Computed values

Calculations on tetragonal Rb₂HfBrCl₅ (space group I4mm) with r²SCAN + SOC yield a VB spin splitting of 0.00 meV, a conduction-band split-off energy of 0.28 eV and a magnitude of the conduction-band spin splitting of 0.00 meV.
Calculations on monoclinic (C₂H₅N₄)(NO₃) (space group Cc) with r²SCAN + SOC yield a VB spin splitting of 0.00 meV and a magnitude of the conduction-band spin splitting of 0.00 meV.
With r²SCAN + SOC, we obtain for monoclinic KSrB₅O₉ (space group P2₁/c) a VB spin splitting of 0.00 meV, a valence-band spin-splitting constant of 0.00 eV Å, a magnitude of the conduction-band spin splitting of 0.00 meV and a conduction band spin splitting parameter αc of 0.00 eV Å.
Calculations on monoclinic ordered Rb₁.₅Na₀.₅CeS₃ (space group C2/m) with r²SCAN + SOC yield a VB spin splitting of 0.00 meV, a valence-band spin-splitting constant of 0.00 eV Å, a magnitude of the conduction-band spin splitting of 0.00 meV and a conduction band spin splitting parameter αc of 0.00 eV Å.
With r²SCAN + SOC, we obtain for quartz-type BAsO₄ (space group P3₁21) a VB spin splitting of 0.00 meV and a magnitude of the conduction-band spin splitting of 0.00 meV.
With r²SCAN + SOC, we obtain for C5H7NO (space group P21/c) a VB spin splitting of 0.00 meV, a valence-band spin-splitting constant of 0.00 eV Å, a magnitude of the conduction-band spin splitting of 0.00 meV and a conduction band spin splitting parameter αc of 0.00 eV Å.
Calculations on orthorhombic Rb₄AuBr₃ (space group Cmmm) with r²SCAN + SOC yield a VB spin splitting of 0.00 meV, a valence-band spin-splitting constant of 0.00 eV Å, a magnitude of the conduction-band spin splitting of 0.00 meV and a conduction band spin splitting parameter αc of 0.00 eV Å.
With r²SCAN + SOC, we obtain for PdP4F12 (space group I-43m) a VB spin splitting of 0.00 meV and a magnitude of the conduction-band spin splitting of 0.00 meV.